Calculated properties

Q: What does GGA-PBE give for the (100) surface of Cr3GeN (P-421m) (5.3 Å film) (remark: doubtful)?
A: The γ_surf is 1.77 J/m2.

Q: What does PET-OMAD-S (machine-learned potential) give for the (11-20) surface of Y2ScInN4 (R-3m) (5.0 Å film)?
A: The γ_surf is 2.34 J/m2.

Task: estimate the GGA-PBE result for a (11-20)-oriented Hf1 Mo1 N2 surface (No. 187) (d_slab = 6.0 Å) (remark: doubtful: it includes the strain energy of another functional's geometry).
Answer: γ_surf 1.60 J/m2

Q: What does rVV10 give for a (1 1 1)-oriented AuCu3-type YIn3 surface (d_slab = 7.9 Å) (remark: doubtful: it includes the strain energy of another functional's geometry)?
A: The γ_surf is 0.83 J/m2.

Q: What does GGA-PBEsol give for a (11-20)-oriented Ag2 Al1 Cu2 surface (No. 160) (d_slab = 5.6 Å)?
A: The γ_surf is 1.25 J/m2.

Q: What does MACE-MPA-0 (machine-learned potential) give for a (10-10)-oriented Co1 Ni1 S2 surface (No. 164) (d_slab = 8.7 Å)?
A: The γ_surf is 0.40 J/m2.

Q: What does GGA-PBE give for a (1 0 0)-oriented Co2 Hf1 Si2 surface (No. 139) (d_slab = 3.7 Å)?
A: The γ_surf is 2.31 J/m2.

Q: What does DFT-LDA give for a (1 1 0)-oriented ordered TiGa0.5Al0.5 surface (No. 47) (d_slab = 9.3 Å) (remark: doubtful: it includes the strain energy of another functional's geometry)?
A: The γ_surf is 1.92 J/m2.

Q: What does PET-OMAD-S (machine-learned potential) give for a (0 0 1)-oriented indium monoiodide surface (No. 63) (d_slab = 14.1 Å)?
A: The γ_surf is 0.18 J/m2.

Task: estimate the DFT-LDA result for a (1 0 0)-oriented Ge2 Si2 Ta1 Ti1 surface (No. 5) (d_slab = 8.5 Å) (remark: doubtful: it includes the strain energy of another functional's geometry).
Answer: γ_surf 1.96 J/m2

Task: estimate the SevenNet-0+D3(BJ) (machine-learned potential) result for a (1 1 0)-oriented zinc blende gallium(III) antimonide surface (No. 216) (d_slab = 12.8 Å).
Answer: γ_surf 0.59 J/m2

Task: estimate the DFT-LDA result for a (10-11)-oriented Al1 Ga1 O3 surface (No. 148) (d_slab = 12.2 Å) (remark: doubtful: it includes the strain energy of another functional's geometry).
Answer: γ_surf 2.34 J/m2

Experiment gives Bi (phase not stated) a mean surface energy of 0.55 J/m² (523 K).
Q: What does PET-OMAD-S (machine-learned potential) give for the (11-20) surface of rhombohedral Bi (R-3m) (13.8 Å film)?
A: The γ_surf is 0.38 J/m2.

Task: estimate the r²SCAN result for a (11-20)-oriented anti-CdCl2-type yttrium hypocarbide surface (d_slab = 3.6 Å) (remark: doubtful: it includes the strain energy of another functional's geometry).
Answer: γ_surf 1.19 J/m2

Task: estimate the PET-OMAD-S (machine-learned potential) result for the (111) surface of alpha′-Ag3In (Pm-3m) (7.3 Å film).
Answer: γ_surf 0.80 J/m2

Q: What does GGA-PBE give for a (11-20)-oriented C1 Ge1 Si1 surface (No. 156) (d_slab = 6.6 Å) (remark: doubtful: it includes the strain energy of another functional's geometry)?
A: The γ_surf is 0.97 J/m2.